Simulation summary

[r2SCAN+SOC] tetragonal YPd5Sn [P4/mmm]: D(E) averaged from about 0.4 eV below to about 0.4 eV above EF = 0.197 states/eV per atom
[DFT (PBEsol)] rhombohedral ScPt2Zn2Ga2 [R-3m]: D(E) averaged from about 0.4 eV below to about 0.4 eV above EF = 0.411 states/eV per atom
[DFT (PBEsol)] Fe3Al [Fm-3m]: D(E) averaged from about 0.4 eV below to about 0.4 eV above EF = 1.049 states/eV per atom, spin polarization near the Fermi level = -18.08 %, highest spin moment of any atom = 2.346 Bohr magnetons [measured: ordered moment 2.14 μB (for Fe, Fe I site)]
[DFT-LDA] hexagonal Co3Si [P63/mmc], point defect As_{Co}, substituted fraction x = 1/18: D(E) averaged from about 0.4 eV below to about 0.4 eV above EF = 1.272 states/eV per atom
[DFT (PBEsol)] tetragonal Y2CoNi4Ge3 [P-4m2], point defect Al_{Ge} (5-fold site), substituted fraction x = 1/9 (remark: doubtful: it relaxed to a cell whose proportions differ from the given one's by over 8%): D(E) averaged from about 0.4 eV below to about 0.4 eV above EF = 0.812 states/eV per atom, spin polarization near the Fermi level = -19.53 %, net spin magnetisation per cell = 6.188 Bohr magnetons, highest spin moment of any atom = 1.592 Bohr magnetons
[hybrid DFT (HSE06)] hexagonal Ca2AuCuP2 [P-6m2]: D(E) averaged from about 0.4 eV below to about 0.4 eV above EF = 0.161 states/eV per atom
[WC] TaSn3S6Se2, point defect Vac_{Sn}^{0} (next to 6 S) in a sheet, 36 atoms/cell: D(E) averaged from about 0.4 eV below to about 0.4 eV above EF = 0.272 states/eV per atom
[r2SCAN+SOC] Cu3Al [P3m1], Ga substituting for Al (site 1 of 2), 12.5% Ga (remark: doubtful: the k-mesh, or the interpolation on it, may be too coarse): D(E) averaged from about 0.4 eV below to about 0.4 eV above EF = 0.281 states/eV per atom